Computed values

compound; symmetry; system; functional; calculated smallest direct gap [eV]
CdGa2S2Se2; P1; on the lattice of MnGa2S2Se2; GW (G0W0 from r2SCAN); 3.143
SnSc2MgN4; #25; -; TM; 0.682
Au2AsPS8; #81; -; MN12-SX; 1.721
CBrN; #59; using the CIN cell parameters; DD-r2SCANH; 9.211